DFT results

[DFT (PBEsol)] Ta diffusion along the Σ7 (21-30)[0001] symmetric tilt grain boundary in hcp Ru (remark: the same calculation in r2SCAN missed its lab check; may depend on the cell's width): [0001] diffusion activation energy, migration plus any defect formation = 3.65 eV, activation energy difference relative to bulk diffusion, along the easiest direction = -1.71 eV, effective boundary activation energy with segregation, Qgb + E_seg, minus the bulk activation energy (lowest-Q direction) = -2.85 eV
[RPBE] Zr diffusion along the coincidence interface of Cu(111) with Ti(0001), matched at 4:3 surface cells, rotated by 30°, Ti strained by -0.6% and -0.6% (remark: the same calculation in r2SCAN missed its lab check; an idealized interface; may depend on the cell's width): [-101] diffusion activation energy, migration plus any defect formation = 1.05 eV, [1-21] diffusion activation energy, migration plus any defect formation = 1.05 eV, activation energy difference relative to bulk diffusion, along the easiest direction = -0.33 eV, effective boundary activation energy with segregation, Qgb + E_seg, minus the bulk activation energy (lowest-Q direction) = -0.49 eV
[r2SCAN meta-GGA] H diffusion along the Σ9 (221)[1-10] symmetric tilt grain boundary in bcc Mo (remark: this method missed its lab check): [1-10] diffusion activation energy, migration plus any defect formation = 0.51 eV, [11-4] diffusion activation energy, migration plus any defect formation = 0.72 eV, activation energy difference relative to bulk diffusion, along the easiest direction = 0.34 eV, effective boundary activation energy with segregation, Qgb + E_seg, minus the bulk activation energy (lowest-Q direction) = -0.55 eV
[RPBE] rhenium grain-boundary diffusion along the CSL Σ5 (310)[001] symmetric tilt boundary in face-centred cubic iridium (remark: the same calculation in r2SCAN missed its lab check; may depend on the cell's width): [1-30] diffusion activation energy, migration plus any defect formation = 2.59 eV
[r2SCAN meta-GGA] Ta diffusion along the coincidence interface of Ir(111) with Ti-terminated TiN(111), matched at 16:13 surface cells, rotated by 13.9°, TiN strained by 0.8% and 0.8% (remark: this method missed its lab check; an idealized interface; metastable, as the host can rebuild around the defect): [-101] diffusion activation energy, migration plus any defect formation = 3.85 eV, [1-21] diffusion activation energy, migration plus any defect formation = 3.85 eV, activation energy difference relative to bulk diffusion, along the easiest direction = -0.53 eV, effective boundary activation energy with segregation, Qgb + E_seg, minus the bulk activation energy (lowest-Q direction) = -0.32 eV
[RPBE] Hf diffusion along the coincidence interface between Rh (111) and the Al-terminated (0001) face of α-Al2O3, matched at 3:1 surface cells, rotated by 30°, Al2O3 strained by -2.2% and -2.2% (remark: the same calculation in r2SCAN missed its lab check; an idealized interface; the cell's two interfaces act on each other across the thin layer): [-101] diffusion activation energy, migration plus any defect formation = 2.33 eV, [1-21] diffusion activation energy, migration plus any defect formation = 2.33 eV, activation energy difference relative to bulk diffusion, along the easiest direction = -0.95 eV, effective boundary activation energy with segregation, Qgb + E_seg, minus the bulk activation energy (lowest-Q direction) = -2.10 eV
[RPBE+D4] H diffusion along the coincidence interface of Ru(0001) with two sheets of graphene, matched at 13:16 surface cells, rotated by 13.9°, graphene strained by -1% and -1% (remark: the same calculation in r2SCAN missed its lab check; an idealized interface; its electronic state is unsure; its dispersion energy is unsure): [2-1-10] diffusion activation energy, migration plus any defect formation = 0.53 eV, [01-10] diffusion activation energy, migration plus any defect formation = 0.53 eV, activation energy difference relative to bulk diffusion, along the easiest direction = -0.01 eV, effective boundary activation energy with segregation, Qgb + E_seg, minus the bulk activation energy (lowest-Q direction) = -0.33 eV
[RPBE] W self-diffusion along the Σ11 (332)[1-10] symmetric tilt grain boundary in bcc W (remark: the same calculation in r2SCAN missed its lab check): [1-10] diffusion activation energy, migration plus any defect formation = 3.23 eV, [11-3] diffusion activation energy, migration plus any defect formation = 3.11 eV, activation energy difference relative to bulk diffusion, along the easiest direction = -1.76 eV
[r2SCAN meta-GGA] Re diffusion along the coincidence interface of Mo(001) with TiN(001), matched at 8:9 surface cells, rotated by 45°, TiN strained by -0.7% and -0.7% (remark: this method missed its lab check; an idealized interface): [010] diffusion activation energy, migration plus any defect formation = 3.21 eV, [-100] diffusion activation energy, migration plus any defect formation = 3.21 eV, activation energy difference relative to bulk diffusion, along the easiest direction = -1.36 eV, effective boundary activation energy with segregation, Qgb + E_seg, minus the bulk activation energy (lowest-Q direction) = -2.10 eV
[RPBE] Al diffusion along the coincidence interface of Ru(0001) with Ta-terminated WC-type TaN(0001), matched at 16:13 surface cells, rotated by 13.9°, TaN strained by 2.2% and 2.2% (remark: the same calculation in r2SCAN missed its lab check; an idealized interface): [2-1-10] diffusion activation energy, migration plus any defect formation = 3.44 eV, [01-10] diffusion activation energy, migration plus any defect formation = 3.44 eV, activation energy difference relative to bulk diffusion, along the easiest direction = -1.00 eV, effective boundary activation energy with segregation, Qgb + E_seg, minus the bulk activation energy (lowest-Q direction) = -1.30 eV
[r2SCAN meta-GGA] F diffusion along the coincidence interface of Ru(0001) with Si-terminated 3C-SiC(111), matched at 4:3 surface cells, rotated by 30°, SiC strained by 1.4% and 1.4% (remark: this method missed its lab check; an idealized interface): [2-1-10] diffusion activation energy, migration plus any defect formation = 1.91 eV, [01-10] diffusion activation energy, migration plus any defect formation = 1.91 eV
[DFT (PBEsol)] cobalt diffusion along the CSL heterointerface of Cu(111) and O-terminated low-quartz SiO2(0001), matched at 4:1 surface cells, rotated by 0°, SiO2 strained by 2.8% and 2.8% (remark: the same calculation in r2SCAN missed its lab check; an idealized interface): [1-21] diffusion activation energy, migration plus any defect formation = 1.44 eV